With r2SCAN molecular dynamics, we obtain for one impact of a neutral 50 eV Ar atom on bare TiN(100) (incident along the normal, on a line that passes 1.08 Å from N at the top and 1.12 Å from Ti 0.2 Å below the top, slab at 0 K, depths below the host's highest atom, negative above it) (remark: one trajectory, not a mean) a lattice kinetic energy of the slab at time 0.8 fs of 0.00 eV, a lattice kinetic energy of the slab at time 5 fs of 0.00 eV, a lattice kinetic energy of the slab at time 9.2 fs of 0.00 eV, a lattice kinetic energy of the slab at time 13.4 fs of 0.03 eV, a lattice kinetic energy of the slab at time 17.8 fs of 0.60 eV and a lattice kinetic energy of the slab at time 22.9 fs of 6.04 eV. With r2SCAN molecular dynamics, we obtain for one impact of a neutral 25 eV Ar atom on fluorinated (-111) facet of m-HfO2 carrying 18.3 F per nm² (at 55° polar incidence onto a 0 K slab, trajectory passing 1.61 Å from F 1.2 Å over the top and 1.79 Å from F 0.3 Å over the top, depths measured from the host's highest atom, positive downward, negative above) (remark: one trajectory, not a mean) a lattice kinetic energy of the slab at time 178 fs of 7.90 eV. Calculations on one impact of a neutral 50 eV Ar atom on a-SiO2, 2.1 –OSiMe3 + 2.1 –OH per nm² (incidence ⊥ surface, H 1.65 Å off the incident axis at height 1.5 Å, O 0.92 Å off it at depth 1.2 Å, slab T = 0 K, depth from the top host atom (+ below, − above)) with r2SCAN molecular dynamics (remark: the total energy wasn't well conserved; one trajectory, not a mean; a learned potential made the glass) yield a lattice kinetic energy of the slab at time 434.7 fs of 14.08 eV. Calculations on one impact of a neutral 75 eV Ar atom on Br/Si(100)-(2×1) (two Br per dimer, one on each atom) (normal incidence, aim point 0.1 Å from the highest-lying Si, line–atom distances 0.77 Å (Br, 2.1 Å above top) and 0.10 Å (Si, at top), 0 K slab, depth = distance below the highest host atom, negative when above) with r2SCAN molecular dynamics (remark: the total energy wasn't well conserved; one trajectory, not a mean) yield a lattice kinetic energy of the slab at time 19.6 fs of 22.24 eV, a lattice kinetic energy of the slab at time 24.7 fs of 32.73 eV, a lattice kinetic energy of the slab at time 66.2 fs of 44.34 eV, a lattice kinetic energy of the slab at time 154 fs of 30.88 eV, a lattice kinetic energy of the slab at time 212.4 fs of 17.09 eV and a lattice kinetic energy of the slab at time 293.4 fs of 18.50 eV. With r2SCAN molecular dynamics, we obtain for one impact of a neutral 35 eV Ar atom on GaN(0001) with three Cl for every four top Ga atoms (incidence ⊥ surface, Cl 1.42 Å off the incident axis at height 1.8 Å, Ga 0.16 Å off it at depth 0.1 Å, slab T = 0 K, depth from the top host atom (+ below, − above)) (remark: the total energy wasn't well conserved; one trajectory, not a mean) a lattice kinetic energy of the slab at time 215 fs of 12.64 eV and a lattice kinetic energy of the slab at time 340.9 fs of 8.24 eV. Calculations on one impact of a neutral 25 eV He atom on bare (100) face of W (normally incident, aimed 0.93 Å from a top-layer W atom and 1.44 Å from one 1.5 Å deep, substrate temperature 0 K, depths relative to the highest substrate atom, negative above it) with r2SCAN molecular dynamics (remark: one trajectory, not a mean) yield a lattice kinetic energy of the slab at time 415.6 fs of 5.81 eV. Calculations on one impact of a neutral 50 eV Ar atom on reconstructed amorphous Al2O3 with F (0° incidence, aimed 0.1 Å from the midpoint of the widest opening between the uppermost atoms, line of flight 0.39 Å from an Al atom lying 1.4 Å beneath the top and 1.55 Å from an O atom lying 0.9 Å beneath the top, T_slab = 0 K, depths below the topmost host atom (negative above)) with r2SCAN molecular dynamics (remark: one trajectory, not a mean; a learned potential made the glass) yield a lattice kinetic energy of the slab at time 33.1 fs of 30.08 eV, a lattice kinetic energy of the slab at time 52.9 fs of 20.00 eV, a lattice kinetic energy of the slab at time 102.1 fs of 12.51 eV, a lattice kinetic energy of the slab at time 124.8 fs of 13.33 eV, a lattice kinetic energy of the slab at time 146.2 fs of 12.87 eV and a lattice kinetic energy of the slab at time 187.4 fs of 11.73 eV. With r2SCAN molecular dynamics, we obtain for one impact of a neutral 5 eV H atom on WSe2 in the monolayer limit (θ = 0°, impact parameters 0.51 Å to the topmost Se and 1.48 Å to W 1.7 Å below the top, T = 0 K, depth z positive into the slab from the highest host atom, z < 0 above it) (remark: one trajectory, not a mean) a lattice kinetic energy of the slab at time 0.3 fs of 0.00 eV, a lattice kinetic energy of the slab at time 2.3 fs of 0.00 eV, a lattice kinetic energy of the slab at time 4.3 fs of 0.00 eV, a lattice kinetic energy of the slab at time 6.4 fs of 0.00 eV, a lattice kinetic energy of the slab at time 7.8 fs of 0.03 eV and a lattice kinetic energy of the slab at time 9.3 fs of 0.12 eV. With r2SCAN molecular dynamics, we obtain for one impact of a neutral 25 eV O atom on bare Cu(111) (incident along the normal, on a line that passes 0.71 Å from Cu at the top and 1.90 Å from Cu at the top, slab at 0 K, depths below the host's highest atom, negative above it) (remark: the total energy wasn't well conserved; one trajectory, not a mean) a lattice kinetic energy of the slab at time 0.5 fs of 0.00 eV, a lattice kinetic energy of the slab at time 4.1 fs of 0.00 eV, a lattice kinetic energy of the slab at time 7.6 fs of 0.01 eV, a lattice kinetic energy of the slab at time 11.3 fs of 0.46 eV, a lattice kinetic energy of the slab at time 12.6 fs of 2.33 eV and a lattice kinetic energy of the slab at time 16.1 fs of 8.09 eV. Calculations on one impact of a neutral 50 eV Ar atom on bare (0001) face of Ru (normal impact, aim point at in-plane distances of 1.49 and 1.54 Å from two outermost-layer Ru atoms, sample at 0 K, depths referenced to the topmost host atom, negative outward) with r2SCAN molecular dynamics (remark: one trajectory, not a mean) yield a lattice kinetic energy of the slab at time 639.2 fs of 10.80 eV. Calculations on one impact of a neutral 15 eV Ar atom on unsupported ML h-BN (perpendicular impact aimed 0.71 Å off a top B and 0.73 Å off a top N, slab held at 0 K, depths counted downward from the highest host atom, negative above it) with r2SCAN molecular dynamics (remark: one trajectory, not a mean) yield a lattice kinetic energy of the slab at time 1.3 fs of 0.00 eV, a lattice kinetic energy of the slab at time 8.9 fs of 0.00 eV, a lattice kinetic energy of the slab at time 16.6 fs of 0.07 eV, a lattice kinetic energy of the slab at time 26.4 fs of 2.37 eV, a lattice kinetic energy of the slab at time 28.2 fs of 3.39 eV and a lattice kinetic energy of the slab at time 65.7 fs of 8.23 eV. Calculations on one impact of a neutral 50 eV Ar atom on MoS2 in the monolayer limit (impact at 75° to the surface normal on a slab at 0 K, incoming line at perpendicular distances of 1.18 and 0.63 Å from two uppermost S atoms, depth positive below the highest host atom and negative above) with r2SCAN molecular dynamics (remark: one trajectory, not a mean) yield a lattice kinetic energy of the slab at time 0.8 fs of 0.00 eV, a lattice kinetic energy of the slab at time 5 fs of 0.00 eV, a lattice kinetic energy of the slab at time 9.2 fs of 0.00 eV, a lattice kinetic energy of the slab at time 13.4 fs of 0.00 eV, a lattice kinetic energy of the slab at time 17.6 fs of 0.00 eV and a lattice kinetic energy of the slab at time 21.8 fs of 0.00 eV. Calculations on one impact of a neutral 15 eV Ar atom on rearranged configuration of F- and NH-bearing amorphous Si3N4 (incident along the surface normal, aim point 0.1 Å from the topmost Si, trajectory 0.69 Å from F (0.6 Å above the top) and 0.10 Å from Si (0.8 Å below the top), T = 0 K, depth measured down from the topmost host atom (negative above)) with r2SCAN molecular dynamics (remark: one trajectory, not a mean; a learned potential made the glass) yield a lattice kinetic energy of the slab at time 235.3 fs of 4.98 eV and a lattice kinetic energy of the slab at time 316.3 fs of 4.32 eV. With r2SCAN molecular dynamics, we obtain for one impact of a neutral 15 eV Ar atom on pristine Si0.5Ge0.5(100) in the p(2×2) asymmetric-dimer configuration (normally incident, aimed 0.80 Å from a top-layer Ge atom and 1.81 Å from one 1.5 Å deep, substrate temperature 0 K, depths relative to the highest substrate atom, negative above it) (remark: one trajectory, not a mean) a lattice kinetic energy of the slab at time 1.3 fs of 0.00 eV, a lattice kinetic energy of the slab at time 8.9 fs of 0.00 eV, a lattice kinetic energy of the slab at time 16.7 fs of 0.01 eV, a lattice kinetic energy of the slab at time 24.8 fs of 0.15 eV, a lattice kinetic energy of the slab at time 34.8 fs of 2.96 eV and a lattice kinetic energy of the slab at time 37.2 fs of 4.49 eV.